Calculated properties

MgZn3O4 (No. 31), temperature: 300, grain: 20
functional: Boltzmann equation in r2SCAN
κ_l,avg (300 K, phonon BTE, r2SCAN): 27.21 W m⁻¹ K⁻¹
lattice thermal conductivity along the least conductive direction at 300 K (BTE, r2SCAN): 25.33 W m⁻¹ K⁻¹
κ_L anisotropy (max/min) at 300 K from the r²SCAN phonon BTE: 1.20
average phonon broadening relative to mode frequency at 300 K from the BTE with the r2SCAN functional: 1.02 %
ratio of coherence conductivity κ_c to total lattice thermal conductivity κ_L at 300 K (BTE with the r2SCAN functional): 1.01 %
isotropically averaged lattice contribution to the thermal conductivity for a crystallite size of 20 nm at 300 K (DFT, r2SCAN): 5.88 W m⁻¹ K⁻¹